We ran vdW-DF2 on MgIrRhAl in F-43m and found that its lowest optical phonon frequency at Γ (imaginary shown as negative) is 158.0 cm-1. When monoclinic CaGe2P2 in C2/m is calculated with rev-vdW-DF2, the calculated bandgap energy is 0.00 eV. We ran PBEsol on monoclinic ordered In0.4Ga0.6P0.4Sb0.6(010) in Cm (6.4-Å-thick slab) and found that its ionisation energy is 4.93 eV. We ran r2SCAN+D4 on tetragonal ordered ZnS0.2Se0.4Te0.4(100) in I-4m2 (4.1-Å-thick slab) and found that its EA is 3.17 eV. We ran HSE06 on a Br atom occupying a Cl lattice site (next to 1 Cu) in tetragonal Cs2PdCuCl6 in I4/mmm (site fraction 1/24) and found that its mean density of states in a window of roughly ±0.4 eV centred on EF is 0.199 states/eV per atom. When As substituting for Se (site 4 of 4) in Mg3Pb4S3Se4 in Cm (1 in 12) is calculated with r2SCAN, the substitution energy E_sub is 1.94 eV. We ran r2SCAN on a N atom occupying an As lattice site (site 3 of 6) in trigonal GaBAs2 in P3m1 (site fraction 1/24) and found that its calculated gap between the highest occupied and lowest unoccupied levels is 0.165 eV. When C15 ZrNi2 is calculated with PBEsol+DMFT, the largest long-lived d-shell local moment in the paramagnetic state is 0.054 μ_B, the highest instantaneous on-site magnetic moment of the d electrons is 1.050 μ_B and the quasiparticle mass renormalization is 1.201. When monoclinic Zr3Au2Zn4(001) in C2/m (7.0-Å-thick slab) is calculated with PBEsol, the mean density of states in a window of roughly ±0.2 eV centred on EF is 0.614 states/eV per atom. We ran HSE06 on Ti2GaC MAX phase(11-20) (7.6-Å-thick slab) and found that its work function is 2.98 eV. When CoNi4Cu in P4/mmm is calculated with EAM (force field), the VRH shear modulus G is 78.88 GPa, the E_Hill is 204.8 GPa, the c11 is 299.5 GPa, the c12 is 69.06 GPa, the c13 is 139.2 GPa and the c33 is 226.0 GPa. We ran rVV10 on a sheet of HfVS2Se2 in C2/m (2 layers) and found that its work function is 5.77 eV. When tetragonal Ni7SiAl8 in I4/mmm (near configuration) is calculated with PBEsol+DMFT, the largest long-lived d-shell local moment in the paramagnetic state is 0.036 μ_B and the highest instantaneous on-site magnetic moment of the d electrons is 0.932 μ_B. We ran PBEsol on rhombohedral SrZrPI(11-20) in R3m (6.1-Å-thick slab) and found that its mean density of states in a window of roughly ±0.2 eV centred on EF is 0.671 states/eV per atom. When a neutral Hg interstitial in Ag2HgBr2I2 in P2 (28-atom cell) is calculated with PBEsol, the largest host-atom relaxation distance is 0.683 Å. We ran HSE06 on a neutral Nb-on-Ti antisite defect (site 1 of 3) in orthorhombic NbTi3O8 in Pmm2 (24-atom cell, chemical potentials of the pure elements) (remark: doubtful: it includes the strain energy of another functional's geometry) and found that its E_form is 2.53 eV. We ran r2SCAN on a neutral Fe-on-Ni antisite defect (site 4 of 4) in orthorhombic MnFePd2Ni4 in Pmm2 (32-atom cell, chemical potentials of the pure elements) and found that its E_form is 0.25 eV. When monoclinic ZrGa2Al3 in C2/c is calculated with HSE12s, the calculated bandgap energy is 0.00 eV. We ran GAM on orthorhombic Zr3ZnP in Cmcm (remark: doubtful: it relaxed to a cell whose proportions differ from the given one's by over 8%) and found that its formation energy from the elements is -0.43 eV atom⁻¹. We ran HSE06 on a neutral missing Nb atom in orthorhombic HfTa2NbC4 in Pmm2 (32-atom supercell) (remark: doubtful) and found that its mean density of states in a window of roughly ±0.4 eV centred on EF is 0.206 states/eV per atom. When a neutral missing Te atom (site 2 of 2) in rhombohedral La8GeTe4S3 in R-3m (32-atom cell, chemical potentials of the pure elements) is calculated with r2SCAN, the E_form is 4.43 eV. When a sheet of InSbS in Cm (1 layer) is calculated with HSE06+D3 (remark: doubtful), the EA is 5.11 eV. We ran r2SCAN on a neutral missing Nb atom in orthorhombic Ta2NbN3 in Amm2 (30-atom supercell) and found that its mean density of states in a window of roughly ±0.4 eV centred on EF is 0.182 states/eV per atom. We ran SOGGA on hexagonal YPt2Sn(10-10) in P63/mmc (11.7-Å-thick slab) and found that its work function is 3.82 eV. When an In atom occupying a Si lattice site in tetragonal YRh4Si2 in P42/mnm (site fraction 1/8) is calculated with HISS, the mean density of states in a window of roughly ±0.4 eV centred on EF is 0.407 states/eV per atom. We ran PBEsol on orthorhombic TiSiC2 in Pmc21 and found that its lowest optical phonon frequency at Γ (imaginary shown as negative) is 126.2 cm-1. We ran EAM (force field) on orthorhombic TaPt2Ni(100) in Pmmn (11.0-Å-thick slab) and found that its surface energy σ is 2.05 J m-2. When orthorhombic PbTe2(001) in Pnnm (11.8-Å-thick slab) is calculated with HSE06, the ionisation energy is 4.63 eV. We ran r2SCAN on a Zn atom occupying a Pd lattice site in monoclinic TiPdAu6 in C2/m (site fraction 1/4) and found that its unit cell dimension a is 8.974 Å, its lattice constant b is 4.086 Å, its lattice constant c is 8.309 Å, its average nearest-neighbor distance at the 12-coordinate dopant site is 2.879 Å and its volume change per atom is -0.096 %. We ran SevenNet-0+D3(BJ) (machine-learned potential) on monoclinic K2Ti2O5 in C2/m and found that its formation energy from the elements is -2.77 eV atom⁻¹. When the (10-11) surface of Au4InGa2 in R-3m (3.6 Å film) is calculated with r2SCAN, the mean NN distance is 2.524 Å, the slab thickness between the outermost nuclei is 1.690 Å and the shortest interatomic distance d_min is 2.485 Å. When a neutral Hf interstitial in orthorhombic ordered La2Hf0.5Zr0.5O5 in Amm2 (48-atom cell, chemical potentials of the pure elements) is calculated with PBEsol, the E_form is 1.85 eV.